Compound & Space group & Theory & Result \\
\hline
Sr2IrAu3Ge4 & P-4m2 & DFT-r2SCAN & Au–Ge nearest-neighbor distance 2.55 angstrom; Ir–Ge nearest-neighbor distance 2.55 angstrom; Sr–Au nearest-neighbor distance 3.36 angstrom \\
La3Ni2B2N3 & I4/mmm & DFT-r2SCAN & mean net atomic charge of La from Bader analysis 1.71 e; mean net atomic charge of Ni from Bader analysis -0.18 e; mean net atomic charge of B from Bader analysis 0.54 e; mean net atomic charge of N from Bader analysis -1.95 e \\
Zr2B3 & Cmcm & DFT-r2SCAN & bulk modulus B_0 208 GPa \\
RhPd2Ga8 & C2/m & DFT-r2SCAN & number of electrons in occupied 4p states per Ga atom 2.0; centre of gravity of the occupied Ga 4p states with respect to the Fermi energy -4.16 eV \\
Fe4Pd5 & P6_3/mcm & DFT-r2SCAN & plasma frequency ω_p 4.61 eV; root mean square (RMS) electron velocity on the Fermi surface 4.09 ×10⁵ m/s; ρ·λ 13.2 ×10⁻¹⁶ Ω m²; ħω_p,min 4.34 eV; Drude plasma energy (maximum over directions) 5.10 eV; electrical resistivity times electron mean free path (ρ·λ) for transport along the best axis 9.33 ×10⁻¹⁶ Ω m² \\
Y2RhAuC & P4/mmm & DFT-r2SCAN & colour parameter L* 75; a* coordinate in CIELAB color space -2; b* (CIELAB color) -1; CIELAB chroma 2 \\
BaPdSn2Ge & I4mm & DFT-r2SCAN & Pd–Ge nearest-neighbor distance 2.51 angstrom; Pd–Sn nearest-neighbor distance 2.71 angstrom; Ba–Ge nearest-neighbor distance 3.52 angstrom \\
YbRhIn5 & P4/mmm & DFT-r2SCAN & volume-specific absorption cross-section σ_abs/V of a small sphere in H₂O (400–700 nm) 14 μm²/μm³; volume-specific absorption cross-section σ_abs/V of a small sphere in H₂O (700–1350 nm) 4.3 μm²/μm³ \\
K3Pb2US6 & C2/m & r2SCAN+rVV10 & U–S nearest-neighbor distance 2.65 angstrom; Pb–S nearest-neighbor distance 2.96 angstrom; K–S nearest-neighbor distance 3.11 angstrom \\
Ba2HfS4 & P2_1/m & r2SCAN+rVV10 & number of electrons in occupied 5p states per Ba atom 6.0; occupied Ba 5p band center relative to the valence band maximum -11.88 eV; number of electrons in occupied 5d states per Hf atom 2.8; number of electrons in occupied 3p states per S atom 5.0; occupied S 3p band center relative to the valence band maximum -1.37 eV \\
Rh6Ir2Zn & C2/m & DFT-r2SCAN & volume-specific absorption cross-section σ_abs/V of a small sphere in H₂O (400–700 nm) 7.6 μm²/μm³; volume-specific absorption cross-section σ_abs/V of a small sphere in H₂O (700–1350 nm) 1.6 μm²/μm³ \\
Rb3VF6 & C2/m & r2SCAN+U & energy above the ground-state hull 0.0 meV per atom; calculated density 3.78 g/cc \\
ScZrSn & P4/nmm & DFT-r2SCAN & mean net atomic charge of Sc from Bader analysis 1.46 e; mean net atomic charge of Zr from Bader analysis 0.50 e; mean net atomic charge of Sn from Bader analysis -1.97 e \\
Sc5PdIn4 & P4/mmm & DFT-r2SCAN & slope of ln(magnetic moment) vs. ln(volume) -0.11; incompressibility K 76.9 GPa \\
NaMnBr4 & C2/c & r2SCAN+U+rVV10 & ΔE_f -1.17 eV per atom \\
CaPd2Al5 & Immm & DFT-r2SCAN & elastic constant C44 45.9 GPa; elastic constant C55 46.9 GPa; elastic constant C66 53.7 GPa \\